{"formula": "silver hydrogen difluoride", "sg": "R-3m, rhombohedral", "case": "(11-20) facet, 5.6 Å thick film", "xc": "PBE", "remark": "doubtful: it includes the strain energy of another functional's geometry", "surface formation energy [J/m²]": 0.15}
{"formula": "NiCu2", "case": "slab model of the (010) surface, roughly 11 Å in thickness, outermost Cu sites occupied by Ag", "xc": "WC", "remark": "doubtful", "highest spin moment of any atom [μ_B]": 0.346}
{"formula": "TaNbC2", "sg": "C2/m, monoclinic", "case": "(100) facet, 6.3 Å thick film", "xc": "PBE", "mean NN distance [Å]": 2.134, "height difference between the highest and lowest nuclei in the film [Å]": 4.754, "shortest interatomic distance [Å]": 2.084}
{"formula": "SnGeSi2O8", "sg": "C2, monoclinic", "xc": "PBE", "volume [Å³/atom]": 16.3}
{"formula": "Ta2GaC MAX phase", "sg": "P6_3/mmc, hexagonal", "case": "boron incorporated on the carbon sublattice, sublattice concentration 1/8", "xc": "MACE-MPA-0 (machine-learned potential)", "substitution energy [eV]": 0.15}
{"formula": "Mg3NP", "sg": "Pnma, orthorhombic", "case": "neutral interstitial hydrogen, 40-atom cell, μi = μi(pure element)", "xc": "LDA", "remark": "doubtful: it includes the strain energy of another functional's geometry", "E_form [eV]": 1.14}
{"formula": "RuFe2Ni", "sg": "P4/mmm", "case": "(110) surface, 4.2 Å film", "xc": "PBEsol", "remark": "doubtful: the cells may differ in a second way, such as a distortion that only some of them made, so their differences needn't come from the stated change", "mean NN distance [Å]": 2.428, "height difference between the highest and lowest nuclei in the film [Å]": 2.429, "shortest interatomic distance [Å]": 2.416}
{"formula": "BaSrZrTiO6", "sg": "F-43m, cubic", "xc": "rigid-ion Morse (force field)", "volume [Å³/atom]": 13.4}
{"formula": "In2GaAlP3Sb", "sg": "Pmm2, orthorhombic", "xc": "r2SCAN", "mean nearest-neighbour (NN) distance of indium for a coordination number of 4 [Å]": 2.607}
{"formula": "CdZnSn2O6", "sg": "R3, rhombohedral", "case": "indium incorporated on the tin sublattice (site 1 of 2), sublattice concentration 1/8", "xc": "LDA", "remark": "doubtful", "net μ_spin per cell [μ_B]": 0.003, "highest spin moment of any atom [μ_B]": 0.000}
{"formula": "In3NAs2", "sg": "P3m1, trigonal", "case": "(11-20) facet, 4.0 Å thick film", "xc": "r2SCAN+D3(BJ)", "ionization potential [eV]": 5.50}
{"formula": "Pt2ZnAg", "sg": "P4/mmm, tetragonal", "case": "neutral zinc-on-platinum antisite, 32-site supercell", "xc": "PBEsol", "average outward movement of the atoms coordinating the defect site [Å]": -0.012, "maximum host-atom displacement [Å]": 0.093}
{"formula": "Rb4PCl", "sg": "Pmn2_1, orthorhombic", "xc": "PBE", "remark": "doubtful: it includes the strain energy of another functional's geometry", "E_f [eV per atom]": -0.89}
{"formula": "Ba2AlSb", "sg": "Amm2", "case": "(010) surface, 7.9 Å film", "xc": "PBE", "work function Φ [eV]": 2.98}
{"formula": "CuPt-ordered GaAlAs2", "case": "silicon incorporated on the gallium sublattice, sublattice concentration 1/7", "xc": "PET-OMAD-S (machine-learned potential)", "substitution energy [eV]": 0.68}
{"formula": "orthorhombic zinc monoantimonide", "case": "(001) facet, 8.1 Å thick film", "xc": "PET-OMat-S (machine-learned potential)", "surface formation energy [J/m²]": 0.24}
{"formula": "Sn4S5Se3", "sg": "Pm, monoclinic", "case": "ultrathin sheet, 1L nanosheet", "xc": "PBE+D3(BJ)+SOC", "remark": "doubtful: it includes the strain energy of another functional's geometry", "E_f [eV per atom]": -0.39}
{"formula": "KNa3Ba2Sn2O8", "sg": "P1, triclinic", "xc": "PBEsol", "theoretical bandgap energy [eV]": 1.52}
{"formula": "ScCuSi", "sg": "P-62m, hexagonal", "xc": "vdW-DF2", "E_f [eV per atom]": -0.53}
{"formula": "calcium difluoride", "sg": "Fm-3m, cubic", "case": "(111) facet, 15.6 Å thick film", "xc": "PBE", "remark": "doubtful: it includes the strain energy of another functional's geometry", "surface formation energy [J/m²]": 0.33, "lab value": "surface energy = 0.45 J/m² (single crystal, (111) face, low temperature, cleavage)"}
{"formula": "CdI2-type hafnium(IV) sulfide", "case": "ultrathin sheet, N = 3 layers", "xc": "LDA", "EA [eV]": 5.52}
{"formula": "MnVInB2", "sg": "C2/m, monoclinic", "xc": "LDA", "DOS within ~0.4 eV of EF [states/eV per atom]": 0.702, "highest spin moment of any atom [μ_B]": 0.001}
{"formula": "iridium(IV) oxide", "sg": "P4_2/mnm, tetragonal", "case": "gallium incorporated on the iridium sublattice, 12.5% Ga doping, +0.75% biaxial strain in the (001) plane", "xc": "PBEsol", "unit-cell parameter a [Å]": 4.518, "c-axis lattice parameter [Å]": 3.130, "mean distance between the dopant and its 6 nearest neighbours [Å]": 1.977, "relative variation of the volume per atom [%]": -0.596}
{"formula": "NiAs-type chromium monoantimonide", "case": "(11-20) facet, 8.0 Å thick film", "xc": "PBE", "mean NN distance [Å]": 2.698, "height difference between the highest and lowest nuclei in the film [Å]": 6.291, "shortest interatomic distance [Å]": 2.680}